Formula	Symmetry	Method	Net spin moment (with spin-orbit coupling) [μB per formula unit]
Ca3Cm2Sb3O14	No. 2	DFT-r2SCAN	12.65